First-principles data

According to HSE06+D3, Ag4SeS (P21) has a mean atomic volume of 18.4 Å^3/atom.